Computed values

Crystal	Space group	Case	Theory	Remark	Defect formation energy [eV]
In3Ga5As8	Pm	neutral In vacancy (site 1 of 3), 32-atom cell, from the pure elements	DFT-LDA	doubtful: it includes the strain energy of another functional's geometry	3.21
Pb4S3Te	Pm	neutral Te interstitial, 32-atom cell, from the pure elements	SCAN	doubtful: it includes the strain energy of another functional's geometry	1.88
In5Bi2Te	Fmm2	neutral In vacancy (next to 4 In and 1 Te), 32-atom cell, from the pure elements	GGA-PBEsol	-	0.38
ordered Mg0.25Zn0.75O	I4/mmm	neutral oxygen vacancy (next to 2 Mg and 4 Zn), 40-atom cell, from the pure elements	r²SCAN	-	5.31
ordered CdS0.25Se0.75	Pm	neutral selenium antisite on the cadmium site (site 5 of 8), 32-atom cell, from the pure elements	DFT-LDA	doubtful: it includes the strain energy of another functional's geometry	2.77
FrNbOBr4	C2	neutral bromine vacancy (site 1 of 2), 35-atom cell, from the pure elements	optPBE-vdW	doubtful: it includes the strain energy of another functional's geometry	2.43
Rh3Sn7	Im-3m	neutral rhodium vacancy, 40-atom cell, Sn-rich	r2SCAN+SOC	doubtful: it includes the strain energy of another functional's geometry	1.38
BaGa	R-3m	neutral interstitial gallium, 28-atom cell, Ba-rich	r2SCAN+rVV10	doubtful	1.19
BaCaZnS3	Cmcm	neutral calcium antisite on the barium site, 36-atom cell, from the pure elements	r²SCAN	-	0.93
Ta2NbVO10	Amm2	neutral O vacancy (site 1 of 6), 28-atom cell, from the pure elements	r²SCAN	-	4.03
ordered Ga0.5Al0.5P0.75As0.25	P1	neutral arsenic antisite on the phosphorus site (site 5 of 6), 32-atom cell, from the pure elements	MACE-MPA-0 (machine-learned potential)	-	0.28
IrAu2Zn5	C2/m	neutral Zn vacancy (next to 4 Ir and 8 Zn), 32-atom cell, from the pure elements	HSE	doubtful: it includes the strain energy of another functional's geometry	-0.08
Y8ZnP3Te4	R-3m	neutral P interstitial, 32-atom cell, from the pure elements	r2SCAN-L	doubtful: it includes the strain energy of another functional's geometry	-0.90
KTcCl3	Cc	neutral interstitial chlorine, 40-atom cell, from the pure elements	r2SCAN+rVV10	doubtful: it includes the strain energy of another functional's geometry	-0.82
Zn7Ga3	P-1	neutral Zn-on-Ga antisite (10-fold site), 30-atom cell, Ga-rich	r²SCAN	-	-0.18
PbSi2C3	P3m1	neutral silicon vacancy (site 1 of 4), 36-atom cell, from the pure elements	PBEsol+D3(BJ)	doubtful: it includes the strain energy of another functional's geometry	2.71
ScSbSe2Te	P1	neutral Sc vacancy (next to 6 Se), 30-atom cell, from the pure elements	PET-OMat-S (machine-learned potential)	doubtful: it includes the strain energy of another functional's geometry	4.66
Ca2Rh4InSb3	P-4m2	neutral Sb vacancy (4-fold site), 30-atom cell, from the pure elements	HSE	doubtful: it includes the strain energy of another functional's geometry	2.65
Ba2HgSb2	Cmc21	neutral mercury antisite on the barium site (7-fold site), 30-atom cell, from the pure elements	SevenNet-l3i5 (machine-learned potential)	-	2.30
Al2GeSiO7	Cc	neutral O vacancy (site 4 of 7), 44-atom cell, from the pure elements	HSE	-	4.98
HfSSe	-	neutral selenium antisite on the hafnium site (next to 2 S and 4 Se) in a sheet, 36-atom cell, from the pure elements	GGA-PBEsol	-	5.01
Mo12Ir2PtAl	Pmm2	neutral Ir vacancy (site 1 of 2), 32-atom cell, from the pure elements	HSE	doubtful: it includes the strain energy of another functional's geometry	3.57
LiScRhSb	F-43m	neutral antimony vacancy, 64-atom cell, from the pure elements	GGA-PBEsol	doubtful	4.56
ordered Sn0.25Ge0.75Te	Pm	neutral hydrogen at an interstitial site, 32-atom cell, from the pure elements	r2SCAN+SOC	doubtful: it includes the strain energy of another functional's geometry	1.07